compound, space group, system, functional, volume [Å^3/atom]
Tl6NbAsSe8, P-43m, -1% biaxial strain in the (001) plane, PBE, 31.9
ordered SnHgSe1.5Te0.5, "Pmmm, no. 47", -, PET-OMat-S (machine-learned potential), 27.4